Relaxed structures from a DFT study of an ordered monolayer of the alcohol C12H26O (R-OH → RO* + ½ H2, R = dodecyl) on bare Ta(110)

They can include metastable forms, forms that only their symmetry keeps from distorting, and reference structures, such as a clean host or a free molecule. Many lattices were held, and may come from another functional. Learned potentials proposed many of the starting structures, and made any amorphous part.

A slab (24 C, 50 H, 2 O and 20 Ta atoms), relaxed in rev-vdW-DF2 with the first 10 atoms held:
96
Lattice="-6.6556 2.6893 0 -0.9508 -5.3786 0 0 0 42" pbc="T T F"
Ta -2.852 -4.034 1
Ta -6.656 -1.345 1
Ta -3.803 -1.345 1
Ta -0.951 -1.345 1
Ta -4.754 1.345 1
Ta -4.754 -2.689 3.329
Ta -1.902 -2.689 3.329
Ta -5.705 0 3.329
Ta -2.852 0 3.329
Ta 0 0 3.329
Ta -2.859 -4.041 5.634
Ta -6.644 -1.342 5.639
Ta -0.947 -1.343 5.638
Ta -3.808 -1.35 5.679
Ta -4.747 1.344 5.678
Ta -0.99 -5.329 7.893
Ta -1.863 -2.748 7.868
Ta -5.747 0.047 7.929
Ta -2.797 -0.042 7.932
Ta -4.752 -2.698 8.016
O -3.181 -1.786 9.334
O -5.36 1.786 9.342
C -2.851 -1.973 10.735
H -1.746 -2.03 10.808
C -5.455 1.773 10.789
H -6.571 -1.464 10.9
H -1.448 -4.995 11.134
H -3.262 -2.951 11.051
H -2.991 0.11 11.119
H -6.046 0.879 11.072
H -4.43 1.644 11.176
C -7.026 -2.351 11.383
H -4.489 -0.789 11.442
C -3.391 -0.826 11.56
C -6.794 -2.321 12.895
C -3.02 -0.896 13.04
H -5.705 -2.338 13.092
H -1.919 -0.916 13.148
H -7.045 -0.185 13.123
H -3.236 1.227 13.359
H -6.241 2.13 13.355
H -1.847 -3.809 13.48
H -3.386 -1.845 13.481
C -0.747 -3.805 13.607
H -4.693 0.295 13.716
C -3.591 0.285 13.823
C -7.05 -1.087 15.095
H -5.948 -1.099 15.207
C -3.224 0.292 15.304
H -0.611 -1.644 15.378
H -2.122 0.281 15.412
H -4.396 -2.953 15.573
H -7.405 -2.023 15.572
H -2.064 -2.571 15.763
H -3.582 -0.643 15.78
C -0.961 -2.581 15.855
H -4.897 1.499 15.958
C -3.795 1.492 16.057
C -0.571 -2.574 17.333
H -6.123 0.101 17.422
C -4.364 -3.864 17.535
H -3.261 -3.875 17.629
H -0.78 -0.442 17.637
H -0.919 -3.513 17.807
H -4.578 -1.73 17.817
H -2.229 -1.371 18.034
H -3.762 0.58 18.018
C -1.125 -1.383 18.112
H -6.026 -2.657 18.217
C -4.922 -2.666 18.299
C -0.717 -1.386 19.584
H -6.269 1.287 19.66
C -4.517 -2.66 19.772
H -3.412 -2.674 19.846
H -1.872 -4.635 19.901
H -1.06 -2.328 20.056
H -4.72 -0.529 20.087
H -4.859 -3.6 20.247
H -2.366 -0.186 20.309
C -1.261 -0.199 20.376
H -6.165 -1.457 20.493
C -5.061 -1.472 20.561
C -0.836 -0.208 21.844
H -6.389 2.468 21.901
C -4.637 -1.48 22.03
H -3.534 -1.484 22.088
H -2.002 -3.445 22.19
H -1.171 -1.151 22.314
H -4.883 0.658 22.373
H -4.965 -2.426 22.498
C -2.33 -4.4 22.635
H -2.481 0.982 22.641
H -6.294 -0.314 22.837
C -5.192 -0.3 22.823
H -1.988 -4.417 23.682
H -4.841 -0.309 23.867

A slab (24 C, 50 H, 2 O and 20 Ta atoms), relaxed in rev-vdW-DF2 with the first 10 atoms held:
96
Lattice="6.6556 5.3786 0 -3.8032 2.6893 0 0 0 42" pbc="T T F"
Ta -1.902 1.345 1
Ta 0.951 1.345 1
Ta 0 4.034 1
Ta 2.852 4.034 1
Ta 1.902 6.723 1
Ta 0 0 3.329
Ta -0.951 2.689 3.329
Ta 1.902 2.689 3.329
Ta 0.951 5.379 3.329
Ta 3.803 5.379 3.329
Ta 2.849 4.035 5.621
Ta 1.899 6.725 5.624
Ta 0.937 1.351 5.652
Ta 0.002 4.037 5.66
Ta 4.753 6.72 5.663
Ta 1.895 2.725 7.867
Ta 6.613 5.365 7.879
Ta -0.932 2.688 7.993
Ta 0.957 5.4 7.952
Ta 3.786 5.37 7.952
O -0.553 4.468 9.332
O 4.201 7.074 9.31
H 2.558 3.239 10.605
C -0.877 4.884 10.686
C 3.921 7.149 10.729
H -3.063 2.806 10.927
H 3.063 6.481 10.929
H -1.706 4.252 11.049
H 1.169 5.329 11.137
H -0.638 1.903 11.176
C -1.542 1.425 11.605
C 0.305 4.849 11.637
H 5.287 5.712 11.589
H 0.596 3.806 11.859
H 3.541 3.971 12.662
C -0.047 5.604 12.921
C -1.777 1.93 13.029
H -2.012 3.01 12.982
H 2.815 2.512 13.347
H 3.972 6.828 13.449
H 0.314 2.14 13.549
H 1.986 5.951 13.564
C -0.614 1.736 14.001
C 1.042 5.56 13.991
H -0.431 0.658 14.171
H 1.248 4.509 14.271
H 4.275 4.722 14.955
H -1.085 3.512 15.128
C 4.48 3.671 15.241
C -0.878 2.443 15.33
H 3.529 3.283 15.657
H -1.809 2.04 15.776
H 1.187 2.734 15.919
H 2.699 6.732 15.916
C 1.751 6.331 16.328
C 0.247 2.346 16.36
H 0.442 1.285 16.608
H 1.963 5.281 16.609
H 4.957 5.485 17.295
H -0.285 4.181 17.37
C -0.079 3.125 17.634
C 5.17 4.435 17.577
H 4.22 4.036 17.984
H -1.024 2.735 18.062
H 1.955 3.48 18.29
H 3.383 7.504 18.27
C 1.009 3.079 18.705
C 2.433 7.098 18.672
H 1.219 2.026 18.977
H 2.648 6.049 18.951
H -1.039 0.866 19.64
H 0.411 4.915 19.681
C 5.837 5.196 19.921
C 0.628 3.865 19.96
H 4.888 4.786 20.319
H -0.322 3.46 20.364
H -2.616 2.907 20.632
H 2.635 4.264 20.665
C 3.091 7.866 21.025
C 1.689 3.842 21.059
H 1.916 2.794 21.332
H 3.317 6.818 21.301
H -0.419 1.617 21.988
H 1.026 5.658 22.025
C -0.18 0.576 22.273
C 1.27 4.617 22.309
H 0.331 4.183 22.703
H 5.536 5.525 22.667
H -1.979 3.706 23.015
H 3.273 5.064 23.049
C -2.923 3.263 23.374
C 2.331 4.617 23.409
H -2.7 2.237 23.711
H 2.557 3.592 23.744
H 0.554 1.152 24.252
H 2.003 5.194 24.288

A slab (24 C, 50 H, 2 O and 20 Ta atoms), relaxed in rev-vdW-DF2 with the first 10 atoms held:
96
Lattice="-6.6556 2.6893 0 -0.9508 -5.3786 0 0 0 42" pbc="T T F"
Ta -2.852 -4.034 1
Ta -6.656 -1.345 1
Ta -3.803 -1.345 1
Ta -0.951 -1.345 1
Ta -4.754 1.345 1
Ta -4.754 -2.689 3.329
Ta -1.902 -2.689 3.329
Ta -5.705 0 3.329
Ta -2.852 0 3.329
Ta 0 0 3.329
Ta -2.841 -4.045 5.636
Ta -0.945 -1.352 5.643
Ta -4.745 1.344 5.641
Ta -3.797 -1.351 5.68
Ta -6.651 -1.35 5.682
Ta -1.893 -2.731 7.894
Ta -5.743 0.043 7.937
Ta -2.825 0.02 7.922
Ta -6.642 2.654 7.932
Ta -4.715 -2.733 7.967
O -6.181 -1.793 9.35
O -3.207 -1.627 9.308
H -5.436 1.952 10.572
C -6.255 -2.337 10.707
C -2.894 -1.532 10.727
H -1.788 -1.552 10.81
H -2.95 0.608 10.841
H -1.538 -4.11 10.924
H -4.52 -0.158 11.064
H -3.294 -2.437 11.22
H -5.277 -2.178 11.186
C -3.451 -0.251 11.334
C -7.371 -1.771 11.578
H -6.735 0.258 12.032
H -0.184 0.07 12.156
C -6.918 -0.696 12.565
C -3.278 -0.17 12.852
H -4.278 -3.39 13.003
H -5.945 -1.003 12.993
H -2.206 -0.254 13.112
H -4.907 1.223 13.178
H -2.213 -2.824 13.337
H -3.773 -1.037 13.331
C -3.842 1.12 13.456
C -1.236 -3.169 13.72
H -1.428 -4.146 14.208
H -0.51 -1.211 14.28
C -0.714 -2.187 14.764
C -3.705 1.189 14.977
H -6.395 0.142 15.145
H -4.747 -2.033 15.16
H -3.588 -4.271 15.255
H -6.312 -2.835 15.324
H -4.2 0.306 15.426
C -5.243 -2.921 15.599
H -2.646 -1.63 15.561
C -1.665 -1.974 15.939
H -1.851 -2.946 16.438
H -0.933 -0.009 16.455
C -1.14 -0.972 16.964
C -5.103 -2.88 17.122
H -5.199 -0.728 17.339
H -4.034 -2.965 17.393
H -6.823 1.365 17.355
H -6.76 -1.537 17.505
H -4.643 1.605 17.555
H -3.071 -0.384 17.737
C -5.689 -1.624 17.769
C -2.095 -0.728 18.129
H -2.324 -4.13 18.619
H -2.291 -1.688 18.645
C -1.567 0.289 19.138
C -5.535 -1.604 19.291
H -0.587 -0.055 19.52
H -5.634 0.545 19.524
H -4.465 -1.693 19.553
H -0.535 -2.958 19.702
H -6.023 -2.502 19.716
H -3.488 0.882 19.94
C -6.117 -0.355 19.954
C -2.507 0.537 20.317
H -2.739 -2.865 20.79
H -2.697 -0.422 20.839
C -2.908 -3.825 21.315
C -5.947 -0.337 21.474
H -1.915 -4.163 21.66
H -4.873 -0.401 21.722
H -6.108 1.823 21.719
H -6.408 -1.245 21.904
H -0.984 -1.734 21.954
C -6.554 0.903 22.131
H -4.803 -3.221 22.214
C -3.814 -3.594 22.523
H -3.019 0.85 23.087
H -3.381 -2.855 23.216
H -6.388 0.91 23.219

A slab (12 C, 25 H, 1 O and 12 Ta atoms), relaxed in rev-vdW-DF2 with the first 6 atoms held:
50
Lattice="4.754 2.6893 0 -3.8032 2.6893 0 0 0 42" pbc="T T F"
Ta -1.902 1.345 1
Ta 0.951 1.345 1
Ta 0 4.034 1
Ta 0 0 3.329
Ta -0.951 2.689 3.329
Ta 1.902 2.689 3.329
Ta 0.924 1.352 5.641
Ta -0.018 4.057 5.642
Ta -1.927 1.362 5.675
Ta -0.978 2.74 7.934
Ta 1.844 2.685 7.943
Ta 4.712 2.715 7.903
O -2.393 1.704 9.275
C -2.285 1.726 10.728
H 1.224 2.681 10.865
H -1.31 1.264 10.978
H -2.256 2.788 11.039
H 0.374 4.189 11.215
C 1.33 3.657 11.386
H 0.343 1.641 12.923
C 1.572 3.417 12.875
H 2.545 2.901 13.006
H -0.5 3.107 13.439
H 1.664 4.38 13.415
C 0.468 2.571 13.513
H -0.51 0.44 14.974
H 1.71 1.666 15.033
C 0.743 2.204 14.971
C -0.355 1.344 15.596
H -1.317 1.895 15.567
H 0.875 3.128 15.569
C -0.054 0.92 17.033
H -0.371 4.543 17.023
H -2.899 3.054 17.057
H 2.644 3.307 17.641
H 0.106 1.821 17.658
C 3.601 2.748 17.655
C 3.91 2.307 19.085
H -1.155 3.236 19.086
H 1.062 4.435 19.097
H -0.672 0.512 19.716
H 1.852 2.004 19.686
C -0.993 4.137 19.71
C -0.692 3.711 21.147
H -1.963 1.935 21.163
H 0.267 3.158 21.169
H 1.048 0.707 21.789
H 3.268 1.922 21.77
C -1.798 2.85 21.758
H -1.554 2.543 22.787

A slab (12 C, 25 H, 1 O and 12 Ta atoms), relaxed in rev-vdW-DF2 with the first 6 atoms held:
50
Lattice="4.754 2.6893 0 -3.8032 2.6893 0 0 0 42" pbc="T T F"
Ta -1.902 1.345 1
Ta 0.951 1.345 1
Ta 0 4.034 1
Ta 0 0 3.329
Ta -0.951 2.689 3.329
Ta 1.902 2.689 3.329
Ta -1.876 1.335 5.64
Ta 0.018 4.014 5.64
Ta 0.976 1.328 5.676
Ta -0.908 2.664 7.891
Ta 0.974 5.331 7.934
Ta 1.958 2.694 7.952
O 1.449 0.982 9.277
C 1.435 0.832 10.729
H -0.229 3.589 10.782
H -2.513 2.442 10.931
H 0.551 1.381 11.106
H 2.808 2.424 11.216
C -1.078 4.017 11.354
C -0.953 3.635 12.828
H 1.208 3.712 12.816
H -1.036 2.534 12.93
H 2.007 1.366 13.411
H 4.244 2.513 13.377
C 0.373 4.097 13.436
H 0.488 2.541 14.932
C 0.568 3.645 14.882
H 2.733 3.701 14.85
H -2.77 2.496 15.447
H -0.261 4.033 15.507
C 1.905 4.08 15.482
H -0.481 0.98 16.899
C 2.107 3.603 16.92
H 2.032 2.497 16.953
C -1.315 1.35 17.528
H -1.244 2.456 17.5
H 1.276 3.976 17.55
C -1.12 0.867 18.965
H 1.044 0.97 18.97
H 3.579 2.45 18.992
C 0.197 1.325 19.59
H 0.25 2.432 19.561
H 2.79 3.912 19.587
C 0.39 0.848 21.03
H -1.236 3.692 21.057
H 1.306 5.121 21.054
H -0.464 1.19 21.645
C 1.699 1.34 21.648
H 1.731 2.442 21.678
H -1.975 3.662 22.677

A slab (12 C, 25 H, 1 O and 12 Ta atoms), relaxed in rev-vdW-DF2 with the first 6 atoms held:
50
Lattice="4.754 2.6893 0 -3.8032 2.6893 0 0 0 42" pbc="T T F"
Ta -1.902 1.345 1
Ta 0.951 1.345 1
Ta 0 4.034 1
Ta 0 0 3.329
Ta -0.951 2.689 3.329
Ta 1.902 2.689 3.329
Ta 0.963 1.322 5.638
Ta 0.022 4.025 5.646
Ta -1.879 1.331 5.675
Ta 1.912 2.636 7.92
Ta -3.767 2.665 7.897
Ta -0.901 2.69 7.965
O 3.334 3.671 9.267
C 3.155 3.425 10.697
H 2.801 2.379 10.769
H 0.531 0.591 10.92
H 2.347 4.093 11.036
H 0.33 2.977 11.319
C -0.339 0.916 11.527
C -0.075 2.309 12.104
H -1.034 2.756 12.426
H 4.332 2.895 12.368
H 1.792 1.7 13.024
C 0.862 2.224 13.315
H 1.878 4.139 13.282
C 1.231 3.556 13.964
H 0.382 1.576 14.075
H 0.315 4.162 14.107
H -1.642 2.529 15.229
H 2.811 2.735 15.202
C 1.935 3.402 15.313
C -2.368 2.045 15.913
H -3.236 2.733 15.964
H 1.256 2.888 16.021
H -0.563 3.724 17.227
H -0.884 1.23 17.265
C -1.751 1.917 17.306
H 1.627 1.261 17.905
C -1.312 3.257 17.896
H 2.272 4.125 17.985
H 0.486 4.936 19.168
H 0.112 2.445 19.316
C -0.736 3.159 19.31
H 2.685 2.527 19.842
C -0.268 4.509 19.856
H -1.497 2.729 19.991
H 1.18 3.754 21.305
C 0.309 4.43 21.268
H 4.44 2.729 21.626
H -0.438 4.045 21.982

A slab (24 C, 50 H, 2 O and 28 Ta atoms), relaxed in rev-vdW-DF2 with the first 14 atoms held:
104
Lattice="0 8.0679 0 -6.6556 2.6893 0 0 0 42" pbc="T T F"
Ta -1.902 1.345 1
Ta -5.705 4.034 1
Ta -2.852 4.034 1
Ta 0 4.034 1
Ta -3.803 6.723 1
Ta -0.951 6.723 1
Ta -4.754 9.412 1
Ta 0 0 3.329
Ta -3.803 2.689 3.329
Ta -0.951 2.689 3.329
Ta -4.754 5.379 3.329
Ta -1.902 5.379 3.329
Ta -5.705 8.068 3.329
Ta -2.852 8.068 3.329
Ta -1.906 1.341 5.649
Ta -0.948 6.721 5.64
Ta -4.746 9.418 5.649
Ta -5.712 4.046 5.663
Ta -2.855 4.022 5.65
Ta -0.005 4.03 5.66
Ta -3.806 6.726 5.663
Ta -3.776 2.646 7.946
Ta -6.652 2.71 7.933
Ta -1.016 2.691 7.912
Ta -1.865 5.347 7.881
Ta -5.737 8.109 7.866
Ta -4.756 5.417 7.989
Ta -2.837 8.064 7.972
O -5.221 3.667 9.318
O -3.195 6.33 9.34
H -0.704 1.944 10.426
C -5.51 3.63 10.749
H -1.68 5.878 10.671
C -2.751 6.161 10.726
H -6.002 5.723 10.792
H -5.948 2.637 10.966
H -2.539 8.284 10.976
C -6.462 4.76 11.083
H -3.309 5.311 11.153
H -5.007 7.9 11.179
H -4.548 3.707 11.29
C -2.922 7.419 11.557
H -2.162 3.085 12.017
C -4.345 7.682 12.043
H -0.853 4.221 12.35
H -2.256 7.314 12.436
C -0.29 2.144 12.528
H -4.736 6.765 12.524
H -4.075 1.699 12.565
C -1.308 3.274 12.699
H -0.747 1.181 12.826
H -6.524 9.256 12.866
C -4.408 8.829 13.05
H -6.089 4.998 13.212
H -3.68 4.423 13.62
C -5.792 9.023 13.666
H -2.339 5.537 13.925
H -3.681 8.632 13.863
C -1.814 3.449 14.129
H -6.125 8.067 14.115
H -5.5 3.007 14.289
C -2.808 4.6 14.282
H -2.285 2.508 14.474
H -1.298 7.819 14.586
C -5.829 10.116 14.732
H -0.953 3.624 14.805
H -5.151 5.8 15.235
C -0.547 7.608 15.375
H -3.792 6.893 15.531
H -5.088 9.876 15.521
C -3.294 4.795 15.718
H -0.86 6.656 15.845
H -0.265 1.607 15.942
C -4.27 5.959 15.888
H -3.772 3.862 16.073
H -2.706 9.133 16.251
C -0.588 0.659 16.414
H -2.419 4.957 16.378
H -6.585 7.173 16.875
C -1.964 0.852 17.048
H -6.501 3.136 17.209
H -5.215 8.249 17.178
C -4.735 6.145 17.333
C -5.698 7.316 17.525
H -2.288 7.972 17.519
H -1.671 2.917 17.613
H -5.215 5.213 17.687
H -4.117 2.386 17.901
H -3.851 6.295 17.982
C -2.005 1.973 18.085
H -1.313 5.925 18.516
C -3.386 2.18 18.707
H -1.272 1.754 18.886
H -6.566 9.632 18.917
C -6.157 7.489 18.974
C -0.426 6 19.169
H -3.714 9.305 19.182
H -0.012 3.878 19.304
H -3.114 4.268 19.274
H -5.269 7.594 19.625
C -3.42 3.313 19.731
H -4.428 3.452 20.152
H -0.782 6.078 20.208
H -2.732 3.11 20.569

A slab (24 C, 50 H, 2 O and 28 Ta atoms), relaxed in rev-vdW-DF2 with the first 14 atoms held:
104
Lattice="8.5572 8.0679 0 -3.8032 2.6893 0 0 0 42" pbc="T T F"
Ta -1.902 1.345 1
Ta 0.951 1.345 1
Ta 0 4.034 1
Ta 2.852 4.034 1
Ta 1.902 6.723 1
Ta 4.754 6.723 1
Ta 3.803 9.412 1
Ta 0 0 3.329
Ta -0.951 2.689 3.329
Ta 1.902 2.689 3.329
Ta 0.951 5.379 3.329
Ta 3.803 5.379 3.329
Ta 2.852 8.068 3.329
Ta 5.705 8.068 3.329
Ta 0.937 1.351 5.64
Ta 0.001 4.031 5.619
Ta 2.871 4.025 5.643
Ta -1.915 1.353 5.672
Ta 1.918 6.718 5.681
Ta 4.761 6.715 5.651
Ta 3.791 9.413 5.653
Ta -0.937 2.726 7.944
Ta 1.904 2.685 7.861
Ta 0.942 5.34 7.926
Ta 3.834 5.36 7.899
Ta 5.701 8.046 7.937
Ta 8.519 8.084 7.881
Ta 2.853 8.079 7.978
O -2.398 1.731 9.248
O 2.383 6.319 9.288
C 2.206 6.038 10.718
C 6.019 9.628 10.694
H 2.048 4.946 10.779
H 5.878 8.544 10.85
H -0.426 1.919 10.857
H 4.31 6.407 10.969
H 1.272 6.544 11.027
H 5.084 10.138 10.989
H -1.458 4.205 11.055
H 3.258 8.628 11.44
C -1.337 2.074 11.473
C 3.387 6.464 11.582
C -1.426 3.529 11.934
C 3.25 7.845 12.226
H 0.689 3.842 12.264
H -1.218 1.43 12.364
H 3.501 5.709 12.383
H -2.376 3.677 12.483
H 3.36 3.367 12.708
H 2.261 7.917 12.72
C -0.254 3.901 12.841
H 5.339 8.004 12.79
H 7.999 7.578 13.156
C 4.344 8.111 13.26
C -0.383 5.277 13.494
H -0.165 3.139 13.642
H 1.725 5.578 13.9
C 4.24 9.479 13.934
H 2.46 2.64 14.044
H 4.304 7.322 14.036
H -2.204 1.66 14.324
H 4.349 5.054 14.45
C 0.765 5.589 14.454
H 7.085 6.857 14.485
H 0.453 1.174 14.804
C 5.399 9.778 14.883
C 4.421 4.232 15.19
H 0.842 4.772 15.2
C -3.266 3.069 15.573
H 2.727 7.19 15.591
H 5.46 8.981 15.65
H 3.464 4.242 15.746
H -1.144 3.349 15.899
H 5.353 6.672 16.14
H -0.403 0.424 16.157
C 1.772 7.21 16.15
H 1.541 2.843 16.436
C -2.082 3.379 16.488
C 5.448 5.856 16.884
H 1.843 6.39 16.892
C 1.609 2.039 17.196
H -1.984 2.576 17.246
H 3.761 8.841 17.219
H 4.507 5.871 17.467
H -0.075 4.956 17.573
H 0.66 2.079 17.764
H 6.372 8.3 17.803
C 2.824 8.845 17.809
H 2.634 4.481 18.045
C -1.026 5.019 18.137
C 6.499 7.489 18.545
H 2.93 8.027 18.548
C 2.684 3.694 18.822
H -0.973 4.225 18.909
H 4.829 10.513 18.861
H 5.571 7.485 19.147
H 1.013 6.606 19.232
H 1.732 3.758 19.379
C 7.696 7.799 19.443
C 3.853 3.977 19.765
H -0.972 0.706 19.945
H 3.779 4.981 20.214
H 4.011 9.721 20.226
H 0.081 5.934 20.588

A slab (24 C, 50 H, 2 O and 28 Ta atoms), relaxed in rev-vdW-DF2 with the first 14 atoms held:
104
Lattice="-9.5081 2.6893 0 -0.9508 -5.3786 0 0 0 42" pbc="T T F"
Ta -2.852 -4.034 1
Ta -9.508 -1.345 1
Ta -6.656 -1.345 1
Ta -3.803 -1.345 1
Ta -0.951 -1.345 1
Ta -7.606 1.345 1
Ta -4.754 1.345 1
Ta -7.606 -2.689 3.329
Ta -4.754 -2.689 3.329
Ta -1.902 -2.689 3.329
Ta -8.557 0 3.329
Ta -5.705 0 3.329
Ta -2.852 0 3.329
Ta 0 0 3.329
Ta -5.691 -4.016 5.636
Ta -9.521 -1.366 5.635
Ta -6.661 -1.342 5.642
Ta -7.601 1.331 5.647
Ta -2.849 -4.026 5.652
Ta -0.964 -1.35 5.691
Ta -3.796 -1.334 5.686
Ta -7.602 -2.692 7.854
Ta -8.516 -0.077 7.886
Ta -0.004 -0.026 7.946
Ta -5.742 0.052 7.872
Ta -1.877 -2.779 7.975
Ta -4.772 -2.662 7.955
Ta -2.867 0.128 7.964
O -0.392 -1.757 9.285
O -4.296 -0.964 9.288
H -8.226 2.288 10.511
H -5.586 0.013 10.589
C -4.718 -0.677 10.666
H -2.941 0.509 10.737
C -0.338 -1.786 10.751
H -9.919 -0.158 11.049
H -5.079 -1.624 11.103
H -1.237 -1.254 11.097
C -8.591 1.585 11.29
H -7.776 0.851 11.43
C -3.594 -0.031 11.459
H -2.973 -0.808 11.939
H -5.643 -3.636 12.008
H -8.16 -1.638 12.2
H -1.103 -4.958 12.366
H -3.173 -3.272 12.37
C -4.056 0.983 12.505
C -8.848 2.382 12.567
C -8.56 -2.237 13.044
C -3.803 -3.721 13.166
H -7.761 -2.957 13.309
H -4.692 0.499 13.273
H -9.219 1.724 13.378
H -3.172 -4.494 13.645
H -4.757 -1.857 13.719
H -7.216 0.061 13.878
H -2.263 -1.6 14.04
H -9.645 -0.606 13.959
C -4.149 -2.65 14.197
C -8.843 -1.321 14.233
C -7.618 -0.545 14.716
C -2.905 -2.031 14.835
H -4.789 -3.088 14.989
H -6.815 -1.258 14.987
H -9.249 -1.921 15.071
H -2.301 -2.832 15.304
H -3.807 -0.148 15.409
H -8.708 1.083 15.636
H -6.275 1.747 15.571
H -1.313 0.081 15.714
C -3.208 -0.954 15.876
C -7.908 0.367 15.907
C -6.684 1.138 16.401
C -1.953 -0.352 16.509
H -3.849 -1.385 16.67
H -8.317 -0.24 16.739
H -5.884 0.421 16.672
H -1.353 -1.159 16.972
H -3.815 -3.857 17.088
H -8.731 -2.62 17.324
H -6.3 -1.947 17.267
H -1.319 -3.611 17.402
C -3.209 -4.659 17.554
C -7.93 -3.334 17.596
C -6.71 -2.559 18.095
C -1.963 -4.045 18.193
H -2.895 0.284 18.349
H -5.909 -3.27 18.374
H -7.386 1.435 18.426
H -1.362 -4.843 18.669
H -2.878 -2.168 18.747
H -7.819 -0.942 19.003
H -5.362 -0.264 18.98
H -0.37 -1.928 19.121
C -2.286 -2.967 19.229
C -7.019 -1.651 19.287
C -5.798 -0.878 19.787
C -1.04 -2.367 19.88
H -2.94 -3.401 20.009
H -7.435 -2.263 20.11
H -5.012 -1.565 20.142
H -9.974 -0.448 20.422
H -1.298 -1.572 20.598
H -6.056 -0.203 20.618
